DFT results

At the r2SCAN meta-GGA level, MgPd2Au6 [P42/mnm, no. 136] shows a density of states at the Fermi level of 0.26 per eV per atom. According to r2SCAN meta-GGA, ZrZnAl [Imma, no. 74] has a density of states at the Fermi level of 0.48 per eV per atom. According to r2SCAN meta-GGA, Ti2VSi6 [C222, no. 21] has a density of states at the Fermi level of 0.31 per eV per atom. According to r2SCAN meta-GGA, Ti4Cu2In5 [P2/m, no. 10] has a density of states at the Fermi level of 0.41 per eV per atom. According to r2SCAN meta-GGA, Sc2Fe2Ge2C [C2/m] has a density of states at the Fermi level of 0.35 per eV per atom. At the r2SCAN meta-GGA level, SrZnIn2 [Cmcm, no. 63] shows a density of states at the Fermi level of 0.38 per eV per atom. According to r2SCAN meta-GGA, ScAu6Zn5 [Cmmm, no. 65] has a density of states at the Fermi level of 0.30 per eV per atom. At the r2SCAN+rVV10 level, K4Ag3Br10 [I4/mmm] shows a density of states at the Fermi level of 0.29 per eV per atom. At the r2SCAN meta-GGA level, Ti4Nb2In3N3 [C2/c, no. 15] shows a density of states at the Fermi level of 0.50 per eV per atom. According to r2SCAN meta-GGA, Na8BaSr3 [P3m1, no. 156] has a density of states at the Fermi level of 0.72 per eV per atom. According to r2SCAN meta-GGA, Hf2AgZn16 [R3m, no. 160] has a density of states at the Fermi level of 0.21 per eV per atom. According to r2SCAN meta-GGA, Pd5HgAs [P4/mmm, no. 123] has a density of states at the Fermi level of 0.35 per eV per atom. According to r2SCAN meta-GGA, MgZrCr [P4/nmm, no. 129] has a density of states at the Fermi level of 0.54 per eV per atom. According to r2SCAN meta-GGA, Sc2Ni6Si [C2/m, no. 12] has a density of states at the Fermi level of 0.48 per eV per atom. According to r2SCAN meta-GGA, Pd4Pt [R-3m, no. 166] has a density of states at the Fermi level of 1.50 per eV per atom. At the r2SCAN meta-GGA level, LaPd5In2 [Immm, no. 71] shows a density of states at the Fermi level of 0.39 per eV per atom. At the r2SCAN meta-GGA level, HfPd4Au2 [P1, no. 1] shows a density of states at the Fermi level of 0.29 per eV per atom. According to r2SCAN+rVV10, TaNb2Se2S4 [P3m1, no. 156] has a density of states at the Fermi level of 0.45 per eV per atom. At the r2SCAN meta-GGA level, YScTeSe [R3m, no. 160] shows a density of states at the Fermi level of 0.13 per eV per atom. According to r2SCAN meta-GGA, Ba2MgIn3Al4 [P-4m2] has a density of states at the Fermi level of 0.26 per eV per atom. At the r2SCAN meta-GGA level, ZrZn2 [P6/mmm, no. 191] shows a density of states at the Fermi level of 0.69 per eV per atom. At the r2SCAN meta-GGA level, Dy2Mn12P7 [P-6, no. 174] shows a density of states at the Fermi level of 0.53 per eV per atom. According to r2SCAN meta-GGA, YbGaGe [P63/mmc, no. 194] has a density of states at the Fermi level of 0.43 per eV per atom. According to r2SCAN meta-GGA, SrY4S6 [Cmcm] has a density of states at the Fermi level of 0.29 per eV per atom. At the r2SCAN meta-GGA level, HfZr3 [Pmmn, no. 59] shows a density of states at the Fermi level of 0.74 per eV per atom. According to r2SCAN meta-GGA, SrLaIr2Ga2 [P-3m1] has a density of states at the Fermi level of 0.61 per eV per atom. According to r2SCAN meta-GGA, MgTa2Ru3 [P4/mmm, no. 123] has a density of states at the Fermi level of 0.17 per eV per atom. At the r2SCAN meta-GGA level, Rh2VO6 [P321, no. 150] shows a density of states at the Fermi level of 0.39 per eV per atom. At the r2SCAN meta-GGA level, La2MgNi2 [P4/mbm, no. 127] shows a density of states at the Fermi level of 0.71 per eV per atom. According to r2SCAN meta-GGA, LaMgAg2Au4 [R-3m, no. 166] has a density of states at the Fermi level of 0.40 per eV per atom. According to r2SCAN meta-GGA, YbZnF4 [P21/c, no. 14] has a density of states at the Fermi level of 0.93 per eV per atom. According to r2SCAN meta-GGA, Eu6IO12 [R-3, no. 148] has a density of states at the Fermi level of 0.56 per eV per atom.